gaseous Sn(NH2)2 by ωB97M-V//PBE0-D3(BJ) → ground-state spin multiplicity, M = 2S + 1 1
gaseous Ti(OMe)⁻, anion of: methoxotitanium by ωB97M-V//ωB97X-D3(BJ) → spin multiplicity of the lowest electronic state 3
gaseous Ta(SH)2⁻, anion of: bis(sulfanyl)tantalum by ωB97M-V//ωB97X-D3(BJ) (remark: a ground state's spin is unsure) → spin multiplicity of the lowest electronic state 3
gaseous Ni(MeCp), name: (methylcyclopentadienyl)nickel by ωB97M-V//ωB97X-D3(BJ) → spin multiplicity of the lowest electronic state 2
gaseous Ge(OH)3 by ωB97M-V//PBE0-D3(BJ) → ground-state spin multiplicity, M = 2S + 1 2
gaseous In(OH2), name: aquaindium by ωB97M-V//ωB97X-D3(BJ) → spin multiplicity of the lowest electronic state 2
gaseous V(SiH3)Cl3 by ωB97M-V//PBE0-D3(BJ) → ground-state spin multiplicity, M = 2S + 1 2
gaseous InH(OEt)⁻, anion of: ethoxohydridoindium by ωB97M-V//ωB97X-D3(BJ) → spin multiplicity of the lowest electronic state 1
gaseous VBr3⁺, cation of: vanadium tribromide by ωB97M-V//ωB97X-D3(BJ) → spin multiplicity of the lowest electronic state 2
gaseous Ru(hfac)2(CO)2, hfac: hexafluoroacetylacetonate by ωB97M-V//PBE0-D3(BJ) → spin multiplicity (2S + 1) of the lowest-energy spin state 1
gaseous PtMe2(tmeda), tmeda: tetramethylethylenediamine by ωB97M-V//PBE0-D3(BJ) → ground-state spin multiplicity, M = 2S + 1 1
gaseous Ta(NMe2)4⁻, anion of: tetrakis(dimethylamido)tantalum by ωB97M-V//ωB97X-D3(BJ) (remark: the ion is at best metastable) → spin multiplicity of the lowest electronic state 1
gaseous Hf(OEt)3⁻, anion of: triethoxohafnium by ωB97M-V//ωB97X-D3(BJ) → spin multiplicity of the lowest electronic state 1
gaseous ReS⁺, cation of: rhenium monosulfide by ωB97M-V//ωB97X-D3(BJ) → spin multiplicity of the lowest electronic state 5
gaseous Ir(EtCp)(CO)⁻, anion of: carbonyl(ethylcyclopentadienyl)iridium by ωB97M-V//ωB97X-D3(BJ) → spin multiplicity of the lowest electronic state 2
gaseous W(NMe2)⁺, cation of: (dimethylamido)tungsten by ωB97M-V//ωB97X-D3(BJ) → spin multiplicity of the lowest electronic state 5